TiP2 (I4/mcm), (110) surface, slab: large by BEEF-vdW, on RPBE's structures => adsorption energy of CO by BEEF-vdW -0.52 eV
rock salt yttrium monobismuthide (Fm-3m, #225), (100)-oriented surface, slab: large by BEEF-vdW, on RPBE's structures => adsorption energy of CO by BEEF-vdW -0.64 eV
As2CsIrRu (I-4m2, #119), (001)-oriented surface, slab: large by BEEF-vdW, on RPBE's structures => adsorption energy of CO by BEEF-vdW -0.26 eV
N7Nb8O9 (P1, #1), (-121)-oriented surface by BEEF-vdW, on RPBE's structures => adsorption energy of CO by BEEF-vdW -0.63 eV